DFT results

compound  symmetry  system  functional  result
quartz (silica)  P3₂21, No. 154  C_Si-Liᵢ associate, charge -1, C1 symmetry  HSE06 at r2SCAN's lattice  mean distance from C to 2 O neighbours (for the defect's C) 1.327 Å
α-alumina  R-3c, No. 167  C_Al-Ca_Al associate, charge 0, C1 symmetry  PBEsol at r2SCAN's lattice  mean distance from C to 2 O neighbours (for the defect's C) 1.274 Å
tetragonal rutile tin dioxide  -  C_O center, charge +2, C1 symmetry  r2SCAN  mean distance from C to 2 O neighbours (for the defect's C) 1.290 Å; net spin moment 0 μB
monoclinic zirconia  -  C_O-Mg_Zr associate, charge +4, at a 3-fold site of O, C1 symmetry  PBEsol at r2SCAN's lattice  mean distance from C to 2 O neighbours (for the defect's C) 1.272 Å